Calculated properties

## Sc2Al3Si2 (space group C2/m, monoclinic)
r2SCAN results
C46: 2.2 GPa